DFT results

At the HSE level, Y3ZnAl2 [P4/mmm] shows an E_form of -0.48 eV atom⁻¹.
At the HSE06+D3(BJ) level, HfNb2Se6 [P-31m, no. 162] shows an E_form of -1.08 eV atom⁻¹.
At the PET-MAD-S 1.6 (machine-learned potential) level, Ti3Rh2Pt [P4/mmm, no. 123] shows an E_form of -0.84 eV atom⁻¹.
According to LDA, Cd2Mg2S3Se [Amm2, no. 38] has an E_form of -1.00 eV atom⁻¹.
According to r²SCAN, MgCd3O4 [Cmmm] has an E_form of -1.62 eV atom⁻¹.
According to LAK, Ba2FeTaO6 (barium iron tantalate) [Fm-3m, no. 225] (remark: not the ground state; doubtful: it includes the strain energy of another functional's geometry) has an E_form of -3.01 eV atom⁻¹.
According to optB86b-vdW, Mg2Sn2PAs3 [C2, no. 5] has an E_form of -0.31 eV atom⁻¹.
According to LDA, KZrPO5 [C2/c, no. 15] (remark: doubtful: it includes the strain energy of another functional's geometry) has an E_form of -3.07 eV atom⁻¹.
At the LDA level, CsMg4Bi3 [P4/mmm] shows an E_form of -0.40 eV atom⁻¹.
According to GGA-PBEsol, GaSbO3 [R3m, no. 160] has an E_form of -1.54 eV atom⁻¹.
According to BLYP, YCo2NiB [P4/mmm, no. 123] has an E_form of -0.39 eV atom⁻¹.
At the SCAN+rVV10 level, Hf2VIn [P4/mmm, no. 123] shows an E_form of -0.15 eV atom⁻¹.